Calculated properties

Calculations on the ionization of aqueous C6H6O2 to C6H5O2⁻ and H⁺ (ligand, in any protonation state: catecholate) with ωB97M-V/SMD//B3LYP-D4 with 12 explicit outer waters (remark: the method's mean absolute error on like measurements is 1.1 log units) yield a pK_a at 25 °C of 9.5 and a ΔG°_rxn(25 °C) of 54.4 kJ mol⁻¹. Calculations on the acid ionization [Cu(C6H6O7)(H2O)3](aq) ⇌ H⁺(aq) + [Cu(C6H5O7)(H2O)3]⁻(aq) (ligand, in any protonation state: citrate) with r2SCAN-D4/SMD//B3LYP-D4 with 12 explicit outer waters (remark: the same calculation in ωB97M-V/SMD missed its lab check; the method's mean absolute error on like measurements is 2.6 log units) yield a pK_a at 25 °C of 1.8. With DLPNO-CCSD(T)/CBS//B3LYP-D4 plus ωB97M-V/SMD solvation with no outer waters and a literature proton hydration energy, we obtain for the acid ionization [TaF(OH)4(H2O)](aq) ⇌ H⁺(aq) + [TaF(OH)5]⁻(aq) (remark: the same calculation in ωB97M-V/SMD missed its lab check; the method's mean absolute error on like measurements is 4.4 log units) a pK_a at 25 °C of 5.7. Calculations on the aqueous equilibrium [WO2(H3SiO4)(OH)(H2O)2] ⇌ [WO3(H3SiO4)]⁻ + 2 H2O + H⁺ (ligand, in any protonation state: silicate) with PBE0-D3(BJ)/SMD//B3LYP-D4 with 12 explicit outer waters (remark: the same calculation in ωB97M-V/SMD missed its lab check; the method's mean absolute error on like measurements is 2.2 log units) yield a pK_a at 25 °C of -1.7. With PBE0-D3(BJ)/SMD//B3LYP-D4 with 12 explicit outer waters, we obtain for H⁺ release from aqueous [Zn(C5H7O2)(H2O)4]⁺ to form dissolved [Zn(C5H7O2)(OH)(H2O)3] (ligand, in any protonation state: acetylacetonate) (remark: the same calculation in ωB97M-V/SMD missed its lab check; the method's mean absolute error on like measurements is 2.2 log units) a pK_a at 25 °C of 8.1. With ωB97M-V/SMD//B3LYP-D4 with no outer waters and a literature proton hydration energy, we obtain for the aqueous equilibrium [PbF(H2O)3]⁺ ⇌ [PbF(OH)(H2O)2] + H⁺ (remark: this method missed its lab check; the method's mean absolute error on like measurements is 4.1 log units) a pK_a at 25 °C of 7.7 and a ΔG°_rxn(25 °C) of 43.7 kJ mol⁻¹. Calculations on the reaction [Zn(OH)(H2O)5]⁺ ⇌ [Zn(OH)2(H2O)3] + H2O + H⁺ in aqueous solution with LC-ωPBE-D3(BJ)/SMD//B3LYP-D4 with no outer waters and a literature proton hydration energy (remark: the same calculation in ωB97M-V/SMD missed its lab check; the method's mean absolute error on like measurements is 4.1 log units) yield a pK_a at 25 °C of 8.8. Calculations on the aqueous equilibrium [MoO2(H2PO4)2(H2O)2] ⇌ [MoO2(H2PO4)2(OH)(H2O)]⁻ + H⁺ (ligand, in any protonation state: phosphate) with r2SCAN-D4/SMD//B3LYP-D4 with 12 explicit outer waters (remark: the same calculation in ωB97M-V/SMD missed its lab check; the method's mean absolute error on like measurements is 2.6 log units) yield a pK_a at 25 °C of -0.6.